Calculated properties

With r2SCAN molecular dynamics, we obtain for the recoil ejection of Hf from the surface of hydroxylated monoclinic HfO2(-111), with 2.3 terminal OH and 2.3 bridging OH per nm², then modified (OH replaced by Br: 0.8 per nm²) (kick along the outward normal to the Hf atom, which has 6 Hf-O and 1 Hf-Br bonds to the surface and lies 2.12 Å below the highest atom, 1.31 nm² cell at 0 K) (remark: not checked against measurements) an est. post-escape outward K.E. of HfBrO(OH) (recoil energy 22.12 eV) of 1.02 eV, an est. post-escape outward K.E. of HfBrO(OH) (recoil energy 24.59 eV) of 4.02 eV and an est. post-escape outward K.E. of HfBrO(OH) (recoil energy 35.02 eV) of 11.27 eV.